Computed values

Within r2SCAN (VASP, four layers), atomic oxygen on a +9% strained Tc(0001) surface is found to have a O adsorption energy at 1/4 ML of -4.33 eV, a O adsorption energy from 1/4 to 1/2 ML of -3.90 eV, a O adsorption energy from 1/2 to 1 ML of -3.13 eV and a upright O vibration at 1/4 ML of 425 cm⁻¹.

Within PET-MAD (a learned potential), the Ru (10-14) GB substitutionally co-doped with O (loose site) and S (tight site) is found to have a segregation energy per defect of -1.48 eV, a boundary energy of -0.163 J/m² and an excess volume of 1.21 Å.

the As_Si defect with 3 Ti and 3 Si in its coordination shell at site 4 in plane 1 of the Si/a-Ti0.50Si0.50 junction (wide sample 1) was studied in a tunnelling model on r2SCAN (VASP, relaxed), where its log10 of the contact resistivity in Ω cm² equals -9.37.

Within r2SCAN (VASP), oxygen chemisorbed on a one-atom-thick platinum overlayer on silver on the (111) face of gold is found to have a O adsorption energy at 1/4 ML of -1.74 eV, a O adsorption energy from 1/4 to 1/2 ML of -0.905 eV, a O adsorption energy from 1/2 to 1 ML of 0.652 eV and a upright O vibration at 1/4 ML of 401 cm⁻¹.

Within the mean of r2SCAN and BEEF-vdW, adsorbed oxygen on a single-layer Ru skin on Ir(111) (remark: may be unconverged) is found to have a change in work function at 1/4 ML of 0.17 eV.

Within r2SCAN (VASP, relaxed), S for Ge in plane 2 (site 5, with 4 Si as neighbours) at a contact of amorphous Ti0.50(Si,Ge)0.50 on Si0.5Ge0.5, wide sample 1 is found to have a segregation energy from the bulk of -1.71 eV, a shift of the electron barrier of -0.240 eV and a volume added by the dopant of 11.0 Å³.

Within PET-MAD (a learned potential), a Σ3(112) grain boundary in Mo with O in hole 1 is found to have a segregation energy per defect of -2.18 eV, a boundary energy of -2.27 J/m² and an excess volume of 0.493 Å.

Within PET-MAD (a learned potential), silicon diffusion via Si⁰-Si²⁺-O at the +1.4% strained SiO2/Si(001) interface (model B, entry 46, Si-Si bond length 2.34 Å, Si-O-Si bond angle 150°) is found to have a formation energy relative to the atom in crystalline Si of 4.40 eV and an energy change in the hop of -0.858 eV.

Within BEEF-vdW (Quantum ESPRESSO), O* on Y(0001) is found to have a O adsorption energy at 1/4 ML of -6.09 eV, a O adsorption energy from 1/4 to 1/2 ML of -6.18 eV, a change in work function at 1/4 ML of 0.18 eV and a upright O vibration at 1/4 ML of 184 cm⁻¹.

Within PET-MAD (a learned potential), the Ru (10-13) GB with V_Ru (loose site, 2× cell) is found to have a segregation energy per defect of 0.364 eV, a boundary energy of 1.56 J/m² and an excess volume of 0.389 Å.

Within PET-MAD (a learned potential), an atom of phosphorus moving along the Si(III)-O-Si(IV) bridge (no. 19, bridging angle 143°) at the model A interface of silicon (110) and SiO2 under an applied strain of +5.0% is found to have an energy change in the hop of 0.079 eV and a migration barrier of 1.21 eV.

a Σ17(530) grain boundary in Cu with C in hole 2 and C for its roomy atom was studied in r²SCAN, where its segregation energy per defect equals -0.949 eV, its boundary energy equals 0.124 J/m², its excess volume equals 0.743 Å and its specific resistance equals 0.5701 fΩ m².

Within PET-MAD (a learned potential), As diffusion hop via Si⁰–Si³⁺–O at the SiO2/Si(110) interface (q = -1, model A, entry 1, d(Si–Si) = 2.33 Å, ∠Si–O–Si = 125°) is found to have an energy change in the hop of 0.132 eV and a migration barrier of 0.627 eV.

Within HSE06+SOC, substitutional As on Si site 1 (1 Ge and 3 Si neighbors) in layer 1 of the a-Ti0.33(Si,Ge)0.67/Si0.5Ge0.5 interface (sample 3) is found to have a segregation energy from the bulk of -0.893 eV and a shift of the electron barrier of -0.398 eV.

a-Ti0.50Si0.50/Si interface model 17 with In_Si in plane 3 (site 4, 4 Si in the first shell) was studied in PET-MAD (a learned potential, unrelaxed), where its segregation energy from the bulk equals -1.10 eV.

a-Ni0.50Si0.50/Si interface model 4 with As_Si in plane 2 (site 3, 4 Si in the first shell) was studied in HSE06+SOC, where its segregation energy from the bulk equals -1.01 eV and its shift of the electron barrier equals -0.534 eV.